First-principles data

| crystal | space group | case | theory | calculated smallest direct gap [eV] | observed |
|---|---|---|---|---|---|
| Zn₃CdSe₂Te₂(11-20) surface | R3m | 8.4 Å film | HSE06 | 2.478 | - |
| Al₄InAs₃Sb₂(010) surface | Imm2 | 8.4 Å film | HSE12s | 1.753 | - |
| rubidium gold oxide (Rb₄Au₂O) | C2/m | (010) face, 6.5 Å film | HSE06 | 2.036 | - |
| ordered GaP₀.₆As₀.₄ | Cm | - | HSE06 | 2.074 | GaP0.6As0.4 (alloy, F-43m): smallest direct gap = 2.16 eV (polycrystal, 1e+17 carriers per cm³, 300 K, electroreflectance) |